Computed values

Calculations on ZrCrAs (space group Pnma) (on the lattice of ZrCrP) with MACE-MPA-0 (machine-learned potential) yield a G_VRH of 77.68 GPa, a VRH Young's modulus of 209.0 GPa, a polycrystalline Poisson's ratio ν (Hill average) of 0.345, a polycrystalline longitudinal elastic wave velocity v_l of 6.350 km s⁻¹, a v_t (polycrystal) of 3.088 km s⁻¹ and a Debye temperature (elastic) of 420.5 K.
Calculations on rhombohedral Cu4In3Sn3Sb2 (space group No. 160) with MACE-MPA-0 (machine-learned potential) yield a G_VRH of 11.28 GPa, a VRH Young's modulus of 31.78 GPa, an elastic stiffness c11 of 71.83 GPa, an elastic stiffness c12 of 47.65 GPa, an elastic stiffness c13 of 52.73 GPa and an elastic stiffness c33 of 70.47 GPa.
With MACE-MPA-0 (machine-learned potential), we obtain for hexagonal CaZnPH (space group No. 186) a G_VRH of 46.08 GPa, a VRH Young's modulus of 111.7 GPa, an elastic stiffness c11 of 128.9 GPa, an elastic stiffness c12 of 42.82 GPa, an elastic stiffness c13 of 27.91 GPa and an elastic stiffness c33 of 127.9 GPa.
Calculations on tetragonal CdCrRh4Ga2 (space group No. 123) with r2SCAN yield a G_VRH of 78.19 GPa, a VRH Young's modulus of 206.9 GPa, a maximum spin magnetic moment on a single atom of 2.877 Bohr magnetons, a polycrystalline Poisson's ratio ν (Hill average) of 0.323, a polycrystalline longitudinal elastic wave velocity v_l of 5.349 km s⁻¹ and a v_t (polycrystal) of 2.736 km s⁻¹.
With PET-OMat-S (machine-learned potential), we obtain for pyrite-type PbO2 (space group No. 205) a G_VRH of 55.72 GPa, a VRH Young's modulus of 146.1 GPa, an elastic stiffness c11 of 192.1 GPa, an elastic stiffness c12 of 97.23 GPa, an elastic stiffness c44 of 62.04 GPa and a polycrystalline Poisson's ratio ν (Hill average) of 0.311.
Calculations on cubic Cu3N with PET-OMat-S (machine-learned potential) yield a G_VRH of 38.56 GPa, a VRH Young's modulus of 104.7 GPa, an elastic stiffness c11 of 257.5 GPa, an elastic stiffness c12 of 55.17 GPa, an elastic stiffness c44 of 17.50 GPa and a polycrystalline Poisson's ratio ν (Hill average) of 0.358.
With LDA+U, we obtain for cubic Cs2NaInF6 (space group No. 225) a G_VRH of 27.88 GPa, a VRH Young's modulus of 71.23 GPa, an elastic stiffness c11 of 97.41 GPa, an elastic stiffness c12 of 31.33 GPa and an elastic stiffness c44 of 24.89 GPa.
Calculations on trigonal Cd5HgS5Te (space group No. 156) with Stillinger-Weber (force field) yield a G_VRH of 33.05 GPa, a VRH Young's modulus of 83.74 GPa, an elastic stiffness c11 of 106.4 GPa, an elastic stiffness c12 of 39.01 GPa, an elastic stiffness c13 of 34.56 GPa and an elastic stiffness c33 of 109.6 GPa.
Calculations on orthorhombic In5Ga2P5As2 (space group No. 44) with SevenNet-0+D3(BJ) (machine-learned potential) yield a G_VRH of 24.49 GPa, a VRH Young's modulus of 65.23 GPa, a polycrystalline Poisson's ratio ν (Hill average) of 0.332, a theoretical Vickers hardness (H_v, empirical model) of 3.698 GPa, a polycrystalline longitudinal elastic wave velocity v_l of 4.451 km s⁻¹ and a v_t (polycrystal) of 2.234 km s⁻¹.
With PET-OMat-S (machine-learned potential), we obtain for Mg2Y3Sn (space group P-3m1) a G_VRH of 21.63 GPa, a VRH Young's modulus of 56.27 GPa, an elastic stiffness c11 of 94.41 GPa, an elastic stiffness c12 of 30.93 GPa, an elastic stiffness c13 of 17.19 GPa and an elastic stiffness c33 of 104.3 GPa.
With PET-OMAD-S+D3(BJ) (machine-learned potential), we obtain for trigonal BiGaSeO6 (space group No. 149) (in the BiGaTeO6 lattice) a G_VRH of 55.21 GPa, a VRH Young's modulus of 139.7 GPa, an elastic stiffness c11 of 202.8 GPa, an elastic stiffness c12 of 83.83 GPa, an elastic stiffness c13 of 49.21 GPa and an elastic stiffness c33 of 144.5 GPa.
Calculations on monoclinic FeCd2SeTe2 (space group No. 12) with MACE-MPA-0 (machine-learned potential) yield a G_VRH of 14.88 GPa, a VRH Young's modulus of 39.96 GPa, a polycrystalline Poisson's ratio ν (Hill average) of 0.343, a polycrystalline longitudinal elastic wave velocity v_l of 3.047 km s⁻¹, a v_t (polycrystal) of 1.490 km s⁻¹ and a Debye temperature (elastic) of 169.5 K.
With PET-OMat-S (machine-learned potential), we obtain for orthorhombic NbV3Ge8 (space group No. 71) a G_VRH of 87.35 GPa, a VRH Young's modulus of 214.9 GPa, a polycrystalline Poisson's ratio ν (Hill average) of 0.230, a polycrystalline longitudinal elastic wave velocity v_l of 5.791 km s⁻¹, a v_t (polycrystal) of 3.429 km s⁻¹ and a Debye temperature (elastic) of 454.5 K.
With PET-OMat-S (machine-learned potential), we obtain for cubic MgCuNiIn (space group No. 216) a G_VRH of 39.96 GPa, a VRH Young's modulus of 105.3 GPa, an elastic stiffness c11 of 118.5 GPa, an elastic stiffness c12 of 84.69 GPa, an elastic stiffness c44 of 70.24 GPa and a polycrystalline Poisson's ratio ν (Hill average) of 0.317.
Calculations on trigonal Cu4Ag3Sn3 (space group No. 156) with MACE-MPA-0 (machine-learned potential) yield a G_VRH of 7.34 GPa, a VRH Young's modulus of 21.25 GPa, an elastic stiffness c11 of 73.09 GPa, an elastic stiffness c12 of 71.59 GPa, an elastic stiffness c13 of 54.48 GPa and an elastic stiffness c33 of 95.88 GPa.
With EAM (force field), we obtain for hexagonal FeCo4Pd (space group No. 191) a G_VRH of 49.62 GPa, a VRH Young's modulus of 135.9 GPa, an elastic stiffness c11 of 281.4 GPa, an elastic stiffness c12 of 150.7 GPa, an elastic stiffness c13 of 92.68 GPa and an elastic stiffness c33 of 327.8 GPa.
Calculations on rhombohedral CrFe5Pd (space group No. 160) with SevenNet-l3i5 (machine-learned potential) yield a G_VRH of 51.07 GPa, a VRH Young's modulus of 141.6 GPa, an elastic stiffness c11 of 249.1 GPa, an elastic stiffness c12 of 146.3 GPa, an elastic stiffness c13 of 178.9 GPa and an elastic stiffness c33 of 454.4 GPa.
Calculations on monoclinic NbMo2Pt2Ga6 (space group No. 8) with PET-OMat-S (machine-learned potential) yield a G_VRH of 37.08 GPa, a VRH Young's modulus of 101.8 GPa, a polycrystalline Poisson's ratio ν (Hill average) of 0.373, a polycrystalline longitudinal elastic wave velocity v_l of 4.199 km s⁻¹, a v_t (polycrystal) of 1.891 km s⁻¹ and a Debye temperature (elastic) of 252.4 K.
With MACE-MPA-0 (machine-learned potential), we obtain for Co5Hg (space group Cmmm) a G_VRH of 70.60 GPa, a VRH Young's modulus of 185.7 GPa, a polycrystalline Poisson's ratio ν (Hill average) of 0.315, a polycrystalline longitudinal elastic wave velocity v_l of 4.910 km s⁻¹, a v_t (polycrystal) of 2.551 km s⁻¹ and a Debye temperature (elastic) of 364.9 K.
Calculations on monoclinic SrCF (space group No. 12) with SevenNet-l3i5 (machine-learned potential) yield a G_VRH of 20.51 GPa, a VRH Young's modulus of 53.50 GPa, a polycrystalline Poisson's ratio ν (Hill average) of 0.304, a polycrystalline longitudinal elastic wave velocity v_l of 4.528 km s⁻¹, a v_t (polycrystal) of 2.401 km s⁻¹ and a Debye temperature (elastic) of 302.3 K.
With PBEsol, we obtain for Ga3AlSbAs3 (space group P3m1) a G_VRH of 36.32 GPa, a VRH Young's modulus of 91.62 GPa, an elastic stiffness c11 of 115.8 GPa, an elastic stiffness c12 of 43.36 GPa, an elastic stiffness c13 of 29.75 GPa and an elastic stiffness c33 of 138.4 GPa.
With MACE-MPA-0 (machine-learned potential), we obtain for hexagonal Mn3CrCoGe3 (space group No. 182) a G_VRH of 55.41 GPa, a VRH Young's modulus of 142.9 GPa, an elastic stiffness c11 of 195.2 GPa, an elastic stiffness c12 of 92.17 GPa, an elastic stiffness c13 of 53.04 GPa and an elastic stiffness c33 of 230.2 GPa.
Calculations on TlSbF6 (space group R-3m) (started as R-3m) with PET-MAD-S 1.6 (machine-learned potential) yield a G_VRH of 9.11 GPa, a VRH Young's modulus of 23.71 GPa, an elastic stiffness c11 of 40.71 GPa, an elastic stiffness c12 of 16.78 GPa, an elastic stiffness c13 of 7.66 GPa and an elastic stiffness c33 of 35.88 GPa.
With MACE-MPA-0 (machine-learned potential), we obtain for BaCa5ZrO8 (space group Immm) a G_VRH of 55.99 GPa, a VRH Young's modulus of 139.2 GPa, a polycrystalline Poisson's ratio ν (Hill average) of 0.243, a polycrystalline longitudinal elastic wave velocity v_l of 6.552 km s⁻¹, a v_t (polycrystal) of 3.817 km s⁻¹ and a Debye temperature (elastic) of 499.8 K.